Computed values

(101)-oriented alpha-cristobalite SiO2 with 4.9 Q3 Si-OH surface sites per nm², gain peak (mostly the O-C stretch of CH3 bonded to O) in the infrared difference spectrum (after less before, reacting groups only, field normal to the surface, 20 cm-1 line width) of the step O-H* + Hf(OMe)4 → O-Hf(OMe)3* + MeOH, cell area 1.6 nm² by r²SCAN+rVV10 (remark: such values missed their lab check in r2SCAN+rVV10; the product may have lower forms) -> harmonic wavenumber 1213 cm-1
clean Si(001)-(2×1) surface, gain peak (mostly the Sb-H stretch of SbH2 bonded to Si; the higher in wavenumber of 2 such) in the infrared difference spectrum (after less before, reacting groups only, field normal to the surface, 20 cm-1 line width) of the step SbH3(g) → SbH2* + H* (at the two atoms of one dimer (bare Si and bare Si)), cell area 2.4 nm² by r²SCAN+rVV10 (remark: the product may have lower forms) -> harmonic wavenumber 1914 cm-1